Within DFT (LDA), C26H26S2 in P-1 (pressurized to 2 GPa) is found to have a calculated band-gap energy of 2.12 eV. YPd4Cu2Si in R-3m (+1.5% (0001) biaxial strain, out-of-plane dimension fixed) was studied in hybrid DFT (HSE06), where its calculated band-gap energy equals 0.00 eV. Within mBEEF, UPdSb2 in P4/nmm is found to have a calculated band-gap energy of 0.00 eV. Within hybrid DFT (HSE06), CuAgCdSiSe2Te2 in C2 is found to have a calculated band-gap energy of 1.09 eV. Within DFT (LDA), Ta4Pd3Au in Pm is found to have a calculated band-gap energy of 0.00 eV. CaTiCl5 in C2/c was studied in vdW-DF2, where its calculated band-gap energy equals 0.34 eV. Within hybrid DFT (HSE06), Ti4CoNiAl5 in Pm (-2% (010) biaxial strain) is found to have a calculated band-gap energy of 0.00 eV. InGa6As5Sb2 in Imm2 was studied in DFT (r2SCAN) (remark: doubtful: the gap is so narrow that the bands may be crossed or inverted), where its calculated band-gap energy equals 0.11 eV. Within hybrid DFT (HSE06), Ca3ScNSb2 in Immm is found to have a calculated band-gap energy of 0.49 eV. HfFeAl5 in P4/mmm (-2.4% (110) biaxial strain) was studied in hybrid DFT (HSE06), where its calculated band-gap energy equals 0.00 eV. Within hybrid DFT (HSE06), ZnAs2 in Pna21 is found to have a calculated band-gap energy of 1.72 eV. In experiments on ZnAs2 (P21/c), the band gap is 0.9 eV (298 K). Within DFT-PBEsol, Au3CoSn3 in R-3 is found to have a calculated band-gap energy of 0.00 eV. SrMgIn2Ga2 in P-3m1 was studied in SCAN, where its calculated band-gap energy equals 0.00 eV. Within hybrid DFT (HSE06), Ba2ZnO3 in P-3m1 is found to have a calculated band-gap energy of 3.31 eV. ordered Sc0.6Ga0.4N in I-4m2 (-3.6% (001) biaxial strain) was studied in SCAN+rVV10, where its calculated band-gap energy equals 2.05 eV. Within DFT-PBEsol, K2HgSiTe4 in I-42m is found to have a calculated band-gap energy of 0.66 eV. Within HSE12s, Ti8Ru3Ag in P4/mmm is found to have a calculated band-gap energy of 0.00 eV. In3Al3As4Sb2 in Cm was studied in hybrid DFT (HSE06), where its calculated band-gap energy equals 0.64 eV. Within WC, MgCdGe2P3As in P1 is found to have a calculated band-gap energy of 0.98 eV. Within hybrid DFT (HSE06), Ta6W5Ru in Immm is found to have a calculated band-gap energy of 0.00 eV. W2NbS5Te in P3m1 was studied in optB88-vdW, where its calculated band-gap energy equals 0.00 eV. Within DFT (r2SCAN), Y2Sc2InN5 in C2 is found to have a calculated band-gap energy of 1.25 eV. MAX-phase Ti2GaC (+1.2% strain applied along the [0001] axis) was studied in MS2, where its calculated band-gap energy equals 0.00 eV. Cr4Cd2CAs in P-3m1 was studied in TM (remark: not the ground state; doubtful), where its calculated band-gap energy equals 0.00 eV. SrMn3O4 in Cmmm was studied in DFT-PBEsol, where its calculated band-gap energy equals 0.00 eV. InGeTe3 in P-31m was studied in hybrid DFT (HSE06), where its calculated band-gap energy equals 1.06 eV. Within DFT-PBEsol, Ag5Cu3 in I4mm (-1% strain applied along the [100] axis) is found to have a calculated band-gap energy of 0.00 eV. MoZn in I4/mmm (+2% (100) biaxial strain) was studied in hybrid DFT (HSE06), where its calculated band-gap energy equals 0.00 eV. C28H22O2S4 in P21/c was studied in r2SCAN+D3(BJ)-ATM, where its calculated band-gap energy equals 1.22 eV. disilver trioxide (Ag2O3) in Fdd2 (applied [010]–[001] shear of +3.38%) was studied in hybrid DFT (HSE06), where its calculated band-gap energy equals 1.89 eV. Within optPBE-vdW, Nb2CoSb in P21/m is found to have a calculated band-gap energy of 0.00 eV. YScGa6 in P4/mmm was studied in hybrid DFT (HSE06), where its calculated band-gap energy equals 0.00 eV.